Computed values

According to HSE06, C on La's site in amorphous La2O3 (remark: this method failed its lab check; a learned potential made the glass) has a site-to-site spread (1σ) of the (+1/0) transition level above the valence band maximum of 0.48 eV, a site-to-site spread (1σ) of the (0/-1) transition level above the valence band maximum of 0.78 eV and a site-to-site spread (1σ) of the (+1/-1) transition level above the valence band maximum of 0.25 eV.

According to HSE06, a W atom occupying a Nb site (W_Nb) in a-O₀.₇₁₄₃Nb₀.₂₈₅₇ (remark: this method failed its lab check; a learned potential made the glass; the carrier often lies away from the defect) has a site-to-site spread (1σ) of the (-1/-2) transition level above the valence band maximum of 0.15 eV.

According to HSE06, interstitial Cu in amorphous La2Si2O7 (remark: this method failed its lab check; a learned potential made the glass; the carrier often lies away from the defect) has a site-to-site spread (1σ) of the (+3/+2) transition level above the valence band maximum of 0.47 eV and a site-to-site spread (1σ) of the (+3/+1) transition level above the valence band maximum of 0.11 eV.

According to HSE06, a Ni atom occupying a Zn site (Ni_Zn) in a-O₀.₅₇₁₄In₀.₁₄₂₉Ga₀.₁₄₂₉Zn₀.₁₄₂₉ (remark: this method failed its lab check; a learned potential made the glass) has a site-to-site spread (1σ) of the (+1/0) transition level above the valence band maximum of 0.36 eV.

According to HSE06, a C atom occupying a N site (C_N) in a-O₀.₄₅₄₅Si₀.₃₆₃₆N₀.₁₈₁₈ (remark: this method failed its lab check in oxides; a learned potential made the glass; HSE06 spreads holes too much in silica; the carrier often lies away from the defect) has a site-to-site spread (1σ) of the (+2/0) transition level above the valence band maximum of 0.48 eV.

At the HSE06 level, a Cr atom occupying a Hf site (Cr_Hf) in a-O₀.₆₆₆₇Hf₀.₁₆₆₇Si₀.₁₆₆₇ (remark: this method failed its lab check; a learned potential made the glass) shows a site-to-site spread (1σ) of the (+1/0) transition level above the valence band maximum of 0.25 eV, a site-to-site spread (1σ) of the (0/-1) transition level above the valence band maximum of 0.55 eV and a site-to-site spread (1σ) of the (-1/-2) transition level above the valence band maximum of 0.54 eV.

At the HSE06 level, a Ti atom occupying a Hf site (Ti_Hf) in a-O₀.₆₆₆₇Hf₀.₃₃₃₃ (remark: this method failed its lab check; a learned potential made the glass) shows a site-to-site spread (1σ) of the (+1/0) transition level above the valence band maximum of 0.22 eV.

At the HSE06 level, the Ni interstitial (Niᵢ) in a-O₀.₆₆₆₇Zr₀.₃₃₃₃ (remark: this method failed its lab check; a learned potential made the glass; the carrier often lies away from the defect) shows a site-to-site spread (1σ) of the (+4/+3) transition level above the valence band maximum of 0.37 eV and a site-to-site spread (1σ) of the (+4/+2) transition level above the valence band maximum of 0.11 eV.

According to HSE06, a Zn atom occupying a Ge site (Zn_Ge) in a-O₀.₆₆₆₇Ge₀.₃₃₃₃ (remark: this method failed its lab check; a learned potential made the glass) has a site-to-site spread (1σ) of the (0/-1) transition level above the valence band maximum of 0.38 eV.

According to HSE06, a Ni atom occupying a Ta site (Ni_Ta) in a-O₀.₇₁₄₃Ta₀.₂₈₅₇ (remark: this method failed its lab check; a learned potential made the glass; the carrier often lies away from the defect; often metastable) has a site-to-site spread (1σ) of the (-3/-4) transition level above the valence band maximum of 0.35 eV.

At the HSE06 level, a Cu atom occupying a Ga site (Cu_Ga) in a-O₀.₆Ga₀.₄ (remark: this method failed its lab check; a learned potential made the glass) shows a site-to-site spread (1σ) of the (0/-1) transition level above the valence band maximum of 0.25 eV.

According to HSE06, a Se atom occupying an Al site (Se_Al) in a-O₀.₆La₀.₂Al₀.₂ (remark: this method failed its lab check; a learned potential made the glass; the carrier often lies away from the defect) has a site-to-site spread (1σ) of the (+3/+2) transition level above the valence band maximum of 0.22 eV, a site-to-site spread (1σ) of the (+2/+1) transition level above the valence band maximum of 0.22 eV and a site-to-site spread (1σ) of the (+3/+1) transition level above the valence band maximum of 0.20 eV.